{"formula": "PdPtGaAl", "sg": "P4mm, tetragonal", "case": "at the lattice parameters of PdNiGaAl", "xc": "PBEsol", "DOS within ~0.2 eV of E_F [states/eV per atom]": 0.361, "average v_F [10⁵ m/s]": 8.506}
{"formula": "Cs2Mn6O13", "sg": "C2/m, monoclinic", "xc": "PBE+U", "formation energy from the elements [eV/atom]": -1.75}
{"formula": "Ba3ZrTi2O9", "sg": "Pmm2", "case": "at 10 GPa", "xc": "r2SCAN", "remark": "doubtful", "directionally averaged hole effective mass (harmonic mean) [m₀]": 1.258}
{"formula": "Cu2BiSb", "sg": "P-6m2, hexagonal", "case": "biaxially strained by -2% in the (0001) plane", "xc": "BLYP", "DOS within ~0.2 eV of E_F [states/eV per atom]": 0.454, "average v_F [10⁵ m/s]": 7.690, "elastic strain energy [meV per atom]": 5.488, "average in-plane normal stress (+ tensile, − compressive) [GPa]": -1.968}
{"formula": "SrSnSe2Te", "case": "two-dimensional crystal", "xc": "HSE06", "computed E_g [eV]": 0.00}
{"formula": "SnTe", "case": "two-dimensional crystal", "xc": "PBE", "formation energy from the elements [eV/atom]": -0.23}
{"formula": "WMo2", "sg": "Fmmm, orthorhombic", "case": "[001] axis strained uniaxially by -1%", "xc": "PBEsol", "longest W–neighbour distance in the first coordination sphere [Å]": 2.728, "mean transverse normal strain [%]": 0.323}
{"formula": "Au2CuClBr2", "sg": "P3m1, trigonal", "xc": "PW91", "remark": "doubtful", "DOS within ~0.2 eV of E_F [states/eV per atom]": 0.278}
{"formula": "VWO5", "sg": "I4mm, tetragonal", "xc": "SevenNet-l3i5 (machine-learned potential)", "atomic volume [Å³/atom]": 17.6}
{"formula": "Tm4Ni3Ga16", "sg": "P4/mmm, tetragonal", "xc": "PBE", "formation energy from the elements [eV/atom]": -0.49}
{"formula": "AgScOSe", "sg": "Pmm2, orthorhombic", "case": "under 2 GPa pressure", "xc": "PBE+D3(BJ)", "unit-cell parameter a [Å]": 3.137, "cell length b [Å]": 4.750, "c lattice constant [Å]": 6.361, "density ρ [g cm⁻³]": 4.341, "average nearest-neighbor distance [Å]": 2.213, "average nearest-neighbor distance at the 2-coordinate Sc site [Å]": 1.889}
{"formula": "Rb2SnI6", "sg": "Fm-3m, cubic", "xc": "HSE06@PBE", "computed lowest direct bandgap [eV]": 0.814}